Computed values

## P63mc 4H-SiC with 6.25% Te occupancy of the Si sublattice (3.0×10²¹ cm⁻³), periodically repeated neutral dopants, k site coordinated by 4 C, r2SCAN lattice constants of the pristine host, site symmetry m, no SOC
LAK on r2SCAN geometries results
remark: not checked against measurements; its carriers are neither clearly free nor bound
change in energy with doping of the lowest level arising from valence band edge splitting: -0.195 eV
spectral weight of the lowest sublevel of the split valence band edge: 14 %
energy of the second-lowest VBM-derived level in the doped crystal relative to the undoped VBM: -0.117 eV
spectral weight in the next-to-lowest level arising from valence band edge splitting: 78 %

## substitutionally doped 2H-MoSe$_{2}$ (P63/mmc, P on Se, site fraction 6.25%, N_P = 2.0×10²¹ cm⁻³), neutral dopants periodically arranged in the layered bulk, cell fixed to the undoped r2SCAN+rVV10 one, spin-orbit interaction omitted
TASK on r2SCAN+rVV10 geometries results
remark: not checked against measurements; its carriers are neither clearly free nor bound; the valence band edge is ill-defined
change in energy with doping of the lowest level arising from valence band edge splitting: -0.486 eV
spectral weight of the lowest sublevel of the split valence band edge: 28 %
energy of the second-lowest VBM-derived level in the doped crystal relative to the undoped VBM: 0.411 eV
spectral weight in the next-to-lowest level arising from valence band edge splitting: 68 %